Relaxed structures from a DFT study of Cr on Ga's site at the As core of the Lomer edge dislocation in GaAs (F-43m)

They can include metastable forms and reference structures, such as a clean host or a free molecule. Learned potentials proposed many of the starting structures, and made any amorphous part.

The defect in the dipole's cell (As280CrGa279, net moment 3 μB), relaxed in r2SCAN:
560
Lattice="19.9079 -20.1493 -2.0116 19.9108 20.1493 1.9971 0 0 16.0337" pbc="T T T"
Ga 19.943 -18.003 -0.008
As 22.038 -16.566 -0.009
As 18.065 -16.514 -0.01
Ga 20.432 -12.253 -0.01
Ga 24.427 -12.286 -0.011
Ga 16.535 -12.146 -0.011
Ga 12.605 -12.006 -0.025
As 26.508 -10.888 -0.012
As 18.523 -10.757 -0.009
As 22.447 -10.816 -0.011
As 10.618 -10.66 0.003
As 14.616 -10.699 -0.016
Ga 8.634 -6.671 0.001
Ga 12.599 -6.671 -0.004
Ga 16.496 -6.568 -0.006
Ga 20.37 -6.475 -0.009
Ga 24.379 -6.472 -0.012
Ga 28.472 -6.384 -0.013
Ga 32.585 -6.384 -0.014
As 10.617 -5.359 -0.002
As 6.728 -5.22 0
As 14.506 -5.222 -0.004
As 18.355 -5.041 -0.007
As 22.322 -5.027 -0.009
As 26.36 -4.981 -0.013
As 34.696 -4.981 -0.014
As 30.53 -4.862 -0.015
Ga 9.401 -1.234 -0.003
Ga 11.837 -1.236 -0.003
Ga 5.553 -0.819 -0.001
Ga 15.685 -0.821 -0.006
Ga 1.538 -0.74 -0.001
Ga 19.701 -0.742 -0.006
Ga 23.745 -0.689 -0.013
Ga 37.321 -0.698 -0.017
Ga 27.853 -0.616 -0.01
Ga 33.237 -0.63 -0.018
As 19.55 -19.404 1.996
Ga 18.285 -15.098 1.994
Ga 22.253 -15.143 1.995
As 20.323 -13.675 1.995
As 24.343 -13.74 1.994
As 16.47 -13.522 1.995
Ga 18.527 -9.362 1.995
Ga 22.451 -9.37 1.993
Ga 26.499 -9.398 1.992
Ga 10.619 -9.323 2.008
Ga 14.616 -9.347 1.99
As 8.608 -8.011 2.006
As 12.627 -8.011 2.002
As 16.569 -7.943 1.994
As 20.469 -7.901 1.995
As 24.463 -7.933 1.992
As 28.512 -7.881 1.991
Ga 10.618 -4.026 2.002
Ga 6.847 -3.858 2.003
Ga 14.39 -3.861 2
Ga 18.163 -3.628 1.998
Ga 22.137 -3.593 1.994
Ga 26.223 -3.522 1.988
Ga 34.831 -3.525 1.99
Ga 30.533 -3.368 1.989
As 8.794 -2.508 2.001
As 12.443 -2.511 2.002
As 5.121 -2.211 2.004
As 16.115 -2.213 1.998
As 20.052 -2.15 1.998
As 24.067 -2.113 1.993
As 36.989 -2.117 1.988
As 28.231 -2.029 1.991
As 32.829 -2.03 1.987
Ga 8.182 1.911 2.002
Ga 13.053 1.91 1.999
Ga 4.05 2.099 2.004
Ga 17.184 2.098 1.998
Ga 21.196 2.146 1.999
Ga 25.134 2.211 1.998
Ga 35.915 2.203 1.986
Ga 28.787 2.679 1.956
Ga 32.247 2.678 1.973
As 10.617 3.105 2
As 6.237 3.467 2.002
As 14.996 3.466 1.999
As 19.101 3.584 1.999
As 23.071 3.64 2
As 26.768 3.945 2.005
As 34.272 3.928 1.984
As 30.515 4.278 1.979
Ga 8.599 7.715 2
Ga 12.634 7.714 1.999
Ga 16.711 7.864 1.999
Ga 20.701 7.902 2.001
Ga 24.574 8.046 2.03
Ga 28.515 8.193 2.01
As 10.617 9.238 1.998
As 14.631 9.262 1.999
As 18.687 9.337 2
As 22.59 9.422 2.013
As 26.5 9.482 2.004
Ga 24.645 13.591 2
Ga 16.767 13.677 1.999
Ga 20.774 13.678 2.001
As 18.823 15.123 1.999
As 22.786 15.116 1.999
Ga 19.946 -18.003 4
As 22.04 -16.566 3.999
As 18.069 -16.513 3.999
Ga 20.436 -12.252 3.999
Ga 24.429 -12.286 3.998
Ga 16.543 -12.142 3.998
Ga 12.625 -11.985 4.003
As 26.51 -10.888 3.996
As 18.529 -10.754 4
As 22.45 -10.815 3.997
As 10.616 -10.672 4.008
As 14.632 -10.684 4.002
Ga 8.635 -6.668 4.009
Ga 12.602 -6.67 4.006
Ga 16.492 -6.574 4.002
Ga 20.369 -6.477 3.999
Ga 24.378 -6.472 3.995
Ga 28.469 -6.384 3.994
Ga 32.584 -6.384 3.994
As 10.618 -5.358 4.007
As 6.729 -5.218 4.008
As 14.508 -5.221 4.005
As 18.352 -5.045 4.001
As 22.32 -5.027 3.999
As 26.358 -4.979 3.992
As 34.694 -4.98 3.994
As 30.527 -4.862 3.993
Ga 9.401 -1.234 4.006
Ga 11.835 -1.236 4.006
Ga 5.553 -0.819 4.008
Ga 15.682 -0.821 4.003
Ga 1.538 -0.74 4.008
Ga 19.695 -0.744 4.002
Ga 23.733 -0.697 4.001
Ga 37.319 -0.698 3.993
Ga 27.822 -0.623 3.992
Ga 33.228 -0.623 3.989
As 7.75 0.531 4.007
As 13.485 0.53 4.004
As 3.675 0.696 4.008
As 17.559 0.694 4.002
As 21.59 0.744 4.002
As 25.627 0.82 4.002
As 35.424 0.816 3.991
As 29.274 1.347 3.975
As 31.761 1.342 3.981
Ga 10.617 4.63 4.004
Ga 6.4 4.909 4.006
Ga 14.834 4.908 4.003
Ga 18.887 5.007 4.003
Ga 22.852 5.055 4.005
Ga 26.679 5.31 4.014
Ga 34.366 5.301 3.989
Ga 30.519 5.572 3.99
As 8.581 6.21 4.004
As 12.653 6.21 4.003
As 16.797 6.41 4.003
As 20.815 6.477 4.005
As 24.663 6.636 4.01
As 28.515 6.841 4.002
As 32.528 6.832 3.992
Ga 10.618 10.742 4.003
Ga 14.644 10.751 4.003
Ga 18.689 10.782 4.005
Ga 22.605 10.805 4.017
Ga 26.516 10.825 4.007
As 16.678 12.217 4.004
As 24.563 12.224 4.006
As 12.632 12.268 4.002
As 20.664 12.26 4.01
Ga 22.981 16.529 4.003
Ga 19.011 16.556 4.002
As 21.092 18.004 4.001
As 19.553 -19.404 6.005
Ga 18.289 -15.097 6.003
Ga 22.256 -15.142 6.003
As 20.326 -13.674 6.003
As 24.345 -13.739 6.002
As 16.476 -13.518 6.002
Ga 18.528 -9.362 6.006
Ga 22.45 -9.371 6.001
Ga 26.499 -9.399 6
Ga 10.618 -9.326 6.009
Ga 14.617 -9.346 6.013
As 8.608 -8.012 6.012
As 12.626 -8.012 6.009
As 16.57 -7.942 6.011
As 20.469 -7.899 6.006
As 24.461 -7.935 5.998
As 28.512 -7.883 5.998
Ga 10.618 -4.026 6.011
Ga 6.847 -3.858 6.012
Ga 14.39 -3.861 6.01
Ga 18.162 -3.628 6.005
Ga 22.134 -3.596 6.005
Ga 26.222 -3.524 5.997
Ga 34.83 -3.523 5.997
Ga 30.529 -3.367 5.996
As 8.794 -2.508 6.01
As 12.443 -2.51 6.011
As 5.121 -2.21 6.013
As 16.115 -2.213 6.007
As 20.051 -2.151 6.006
As 24.063 -2.117 6.005
As 36.989 -2.116 5.998
As 28.226 -2.029 5.993
As 32.827 -2.026 5.995
Ga 8.183 1.911 6.011
Ga 13.053 1.91 6.008
Ga 4.051 2.099 6.012
Ga 17.184 2.098 6.007
Ga 21.196 2.145 6.008
Ga 25.133 2.206 6.01
Ga 35.919 2.205 5.995
Ga 28.787 2.68 5.989
Ga 32.254 2.677 5.988
As 10.617 3.105 6.009
As 6.239 3.467 6.01
As 14.996 3.466 6.008
As 19.102 3.583 6.008
As 23.071 3.637 6.009
As 26.769 3.937 6.018
As 34.276 3.93 5.994
As 30.521 4.274 5.996
Ga 8.6 7.714 6.008
Ga 12.636 7.714 6.008
Ga 16.714 7.862 6.008
Ga 20.707 7.9 6.009
Ga 24.6 8.008 6.016
Ga 28.512 8.171 6.008
As 10.618 9.237 6.007
As 14.633 9.26 6.007
As 18.692 9.335 6.008
As 22.613 9.398 6.012
As 26.506 9.473 6.008
Ga 24.645 13.594 6.007
Ga 16.766 13.678 6.007
Ga 20.77 13.683 6.01
As 18.82 15.127 6.008
As 22.785 15.118 6.007
Ga 19.951 -18.003 8.008
As 22.043 -16.565 8.008
As 18.074 -16.513 8.008
Ga 20.433 -12.252 8.009
Ga 24.428 -12.286 8.007
Ga 16.537 -12.146 8.011
Ga 12.607 -12.005 8.026
As 26.509 -10.888 8.005
As 18.525 -10.757 8.01
As 22.448 -10.816 8.007
As 10.616 -10.666 8.014
As 14.618 -10.698 8.02
Ga 8.634 -6.67 8.016
Ga 12.599 -6.671 8.014
Ga 16.496 -6.567 8.012
Ga 20.37 -6.474 8.011
Ga 24.375 -6.476 8.002
Ga 28.47 -6.387 8.001
Ga 32.586 -6.387 8
As 10.617 -5.358 8.015
As 6.729 -5.219 8.016
As 14.506 -5.222 8.014
As 18.355 -5.04 8.011
As 22.323 -5.024 8.012
As 26.355 -4.988 7.996
As 34.697 -4.983 7.998
As 30.53 -4.867 7.996
Ga 9.402 -1.234 8.014
Ga 11.836 -1.236 8.015
Ga 5.554 -0.819 8.017
Ga 15.683 -0.821 8.012
Ga 1.54 -0.74 8.017
Ga 19.698 -0.744 8.011
Ga 23.737 -0.698 8.012
Ga 37.322 -0.699 8.002
Ga 27.825 -0.629 7.998
Ga 33.234 -0.625 8.001
As 7.751 0.531 8.015
As 13.486 0.53 8.012
As 3.676 0.696 8.017
As 17.561 0.694 8.011
As 21.593 0.743 8.012
As 25.632 0.818 8.015
As 35.428 0.816 8
As 29.279 1.34 7.994
As 31.766 1.338 7.992
Ga 10.619 4.63 8.013
Ga 6.402 4.909 8.014
Ga 14.836 4.907 8.012
Ga 18.891 5.006 8.013
Ga 22.858 5.051 8.015
Ga 26.689 5.3 8.033
Ga 34.374 5.306 7.997
Ga 30.522 5.564 8.009
As 8.582 6.21 8.013
As 12.655 6.209 8.012
As 16.8 6.409 8.013
As 20.82 6.475 8.013
As 24.673 6.628 8.019
As 28.52 6.837 8.012
As 32.529 6.828 8.006
Ga 10.618 10.741 8.011
Ga 14.645 10.75 8.011
Ga 18.69 10.781 8.012
Ga 22.61 10.798 8.01
Ga 26.516 10.824 8.009
As 16.68 12.216 8.01
As 24.564 12.223 8.01
As 12.633 12.266 8.009
As 20.669 12.255 8.011
Ga 22.982 16.529 8.011
Ga 19.01 16.557 8.011
As 21.092 18.004 8.01
As 19.56 -19.404 10.012
Ga 18.279 -15.098 10.014
Ga 22.25 -15.143 10.013
As 20.319 -13.676 10.013
As 24.341 -13.74 10.011
As 16.462 -13.523 10.015
Ga 18.527 -9.362 10.014
Ga 22.451 -9.37 10.011
Ga 26.499 -9.399 10.009
Ga 10.615 -9.325 10.02
Ga 14.619 -9.339 10.016
As 8.605 -8.011 10.02
As 12.624 -8.013 10.018
As 16.572 -7.939 10.016
As 20.469 -7.901 10.013
As 24.462 -7.933 10.009
As 28.512 -7.882 10.007
Ga 10.618 -4.026 10.019
Ga 6.848 -3.859 10.02
Ga 14.391 -3.86 10.018
Ga 18.165 -3.625 10.016
Ga 22.141 -3.588 10.018
Ga 26.218 -3.538 10
Ga 34.837 -3.53 10.002
Ga 30.535 -3.379 10
As 8.795 -2.508 10.019
As 12.443 -2.511 10.019
As 5.122 -2.211 10.021
As 16.116 -2.213 10.016
As 20.055 -2.148 10.016
As 24.074 -2.109 10.021
As 28.227 -2.064 9.979
As 36.993 -2.118 10.007
As 32.836 -2.038 9.998
Ga 8.184 1.911 10.019
Ga 13.057 1.909 10.017
Ga 4.054 2.099 10.02
Ga 17.19 2.097 10.016
Ga 21.206 2.145 10.017
Ga 25.152 2.205 10.026
Ga 35.927 2.203 10.003
Ga 28.812 2.645 10.032
Ga 32.275 2.684 9.986
As 10.619 3.105 10.018
As 6.24 3.467 10.019
As 15 3.466 10.017
As 19.109 3.582 10.018
As 23.084 3.635 10.02
As 26.796 3.928 10.045
As 34.292 3.936 10.001
As 30.525 4.265 10.017
Ga 8.599 7.714 10.017
Ga 12.636 7.714 10.016
Ga 16.714 7.863 10.016
Ga 20.705 7.899 10.016
Ga 24.591 8.024 10.008
Ga 28.513 8.184 10.007
As 10.617 9.238 10.015
As 14.633 9.261 10.016
As 18.691 9.335 10.016
As 22.604 9.407 10.013
As 26.502 9.479 10.012
Ga 24.645 13.592 10.014
Ga 16.768 13.676 10.013
Ga 20.774 13.678 10.015
As 18.823 15.124 10.014
As 22.786 15.116 10.014
Ga 19.928 -18.001 12.018
As 22.029 -16.567 12.016
As 18.042 -16.514 12.016
Ga 20.433 -12.252 12.016
Ga 24.427 -12.286 12.015
Ga 16.537 -12.144 12.017
Ga 12.617 -11.989 12.019
As 26.509 -10.888 12.014
As 18.525 -10.756 12.018
As 22.448 -10.816 12.015
As 10.612 -10.667 12.024
As 14.625 -10.688 12.019
Ga 8.633 -6.671 12.025
Ga 12.599 -6.67 12.021
Ga 16.496 -6.567 12.02
Ga 20.37 -6.476 12.017
Ga 24.379 -6.473 12.014
Ga 28.471 -6.385 12.011
Ga 32.586 -6.385 12.01
As 10.616 -5.359 12.023
As 6.728 -5.219 12.024
As 14.506 -5.222 12.021
As 18.355 -5.041 12.019
As 22.322 -5.028 12.018
As 26.359 -4.982 12.012
As 34.696 -4.981 12.009
As 30.53 -4.864 12.01
Ga 9.403 -1.234 12.023
Ga 11.838 -1.236 12.023
Ga 5.556 -0.82 12.025
Ga 15.69 -0.82 12.02
Ga 1.545 -0.741 12.026
Ga 19.712 -0.74 12.021
Ga 23.772 -0.682 12.032
Ga 27.882 -0.664 11.979
Ga 37.339 -0.699 12.011
Ga 33.278 -0.646 12
As 7.752 0.531 12.024
As 13.49 0.529 12.021
As 3.679 0.696 12.025
As 17.57 0.694 12.02
As 21.613 0.745 12.021
As 25.689 0.83 12.035
As 35.447 0.811 12.007
As 29.402 1.244 11.984
As 31.847 1.316 11.977
Ga 10.618 4.631 12.022
Ga 6.399 4.909 12.023
Ga 14.836 4.908 12.021
Ga 18.89 5.006 12.022
Ga 22.856 5.056 12.02
Ga 26.664 5.349 12.022
Ga 34.359 5.298 12.015
Ga 30.481 5.532 12.046
As 8.58 6.21 12.021
As 12.654 6.209 12.021
As 16.799 6.409 12.021
As 20.816 6.477 12.022
As 24.646 6.657 12.014
As 32.497 6.8 12.032
As 28.514 6.858 12.013
Ga 10.618 10.742 12.019
Ga 14.644 10.751 12.019
Ga 18.689 10.782 12.02
Ga 22.608 10.799 12.019
Ga 26.513 10.824 12.017
As 16.679 12.218 12.018
As 24.562 12.224 12.018
As 12.632 12.268 12.018
As 20.667 12.256 12.019
Ga 22.983 16.528 12.019
Ga 19.013 16.554 12.018
As 21.094 18.004 12.019
Cr 28.553 2.51 13.905
As 19.549 -19.405 14.022
Ga 18.276 -15.098 14.019
Ga 22.248 -15.143 14.02
As 20.316 -13.676 14.02
As 24.34 -13.74 14.019
As 16.458 -13.524 14.019
Ga 18.527 -9.362 14.022
Ga 22.451 -9.37 14.019
Ga 26.499 -9.398 14.018
Ga 10.614 -9.325 14.027
Ga 14.619 -9.339 14.022
As 8.605 -8.011 14.03
As 12.624 -8.012 14.025
As 16.572 -7.939 14.023
As 20.469 -7.901 14.021
As 24.463 -7.934 14.018
As 28.512 -7.881 14.016
Ga 10.618 -4.027 14.027
Ga 6.847 -3.859 14.029
Ga 14.391 -3.861 14.026
Ga 18.165 -3.626 14.022
Ga 22.14 -3.593 14.02
Ga 26.233 -3.525 14.017
Ga 34.834 -3.527 14.015
Ga 30.529 -3.369 14.013
As 8.794 -2.508 14.027
As 12.443 -2.511 14.027
As 5.122 -2.212 14.029
As 16.117 -2.213 14.024
As 20.056 -2.15 14.024
As 24.074 -2.118 14.024
As 36.994 -2.119 14.014
As 28.237 -2.035 14.017
As 32.837 -2.032 14.01
Ga 8.181 1.911 14.028
Ga 13.059 1.91 14.024
Ga 4.044 2.1 14.029
Ga 17.199 2.099 14.023
Ga 21.229 2.149 14.025
Ga 35.879 2.212 14.014
Ga 25.228 2.264 14.04
Ga 32.175 2.674 14
As 10.618 3.105 14.026
As 6.234 3.467 14.027
As 15.005 3.465 14.025
As 19.121 3.584 14.025
As 23.111 3.645 14.025
As 34.214 3.927 14.013
As 30.303 4.146 14.006
Ga 8.599 7.715 14.025
Ga 12.635 7.714 14.024
Ga 16.712 7.864 14.024
Ga 20.702 7.902 14.024
Ga 24.587 8.027 14.026
Ga 28.505 8.183 14.023
As 10.617 9.238 14.024
As 14.631 9.262 14.024
As 18.688 9.337 14.025
As 22.601 9.41 14.024
As 26.498 9.482 14.024
Ga 24.645 13.591 14.023
Ga 16.767 13.677 14.023
Ga 20.773 13.678 14.024
As 18.823 15.124 14.023
As 22.786 15.116 14.023
As 26.798 4.099 14.101
As 7.75 0.53 16.032
As 13.487 0.529 16.029
As 3.674 0.696 16.033
As 17.563 0.695 16.028
As 21.598 0.745 16.029
As 25.644 0.824 16.028
As 35.424 0.813 16.017
As 31.766 1.322 16.01
As 29.289 1.362 15.967
Ga 10.617 4.631 16.029
Ga 6.398 4.909 16.031
Ga 14.833 4.908 16.028
Ga 18.885 5.008 16.028
Ga 22.851 5.059 16.032
Ga 34.353 5.3 16.011
Ga 30.469 5.526 15.972
As 8.579 6.21 16.029
As 12.652 6.21 16.028
As 16.796 6.41 16.028
As 20.811 6.478 16.028
As 32.487 6.797 15.998
As 28.512 6.868 16.04
Ga 10.618 10.742 16.028
Ga 14.643 10.752 16.028
Ga 18.688 10.782 16.029
Ga 22.608 10.799 16.031
Ga 26.512 10.824 16.03
As 16.678 12.218 16.028
As 24.562 12.224 16.029
As 12.632 12.268 16.027
As 20.667 12.256 16.029
Ga 22.983 16.527 16.028
Ga 19.014 16.553 16.028
As 21.094 18.003 16.026
Ga 26.627 5.409 16.105
As 24.612 6.691 16.059
